First-principles data

Compound  System  Functional  Remark  log10(k_reverse [s⁻¹]) at 125 °C, incl. ZPE  log10(k_reverse [s⁻¹]) at 400 °C, incl. ZPE
a Si dangling bond (backed by three C) near the interface of SiO2 on 4H-SiC(1-100)  0.2 Å into the 4H-SiC from interface 1, total charge 0, reaction: Si• + HF → Si-F + H  LC-ωPBE + transition-state theory with a kT/h prefactor  one path at one site in one model; the released atom ends up bonded, not free; a higher saddle may be missing; the products have a lower arrangement; not checked against measurements  2.7  7.1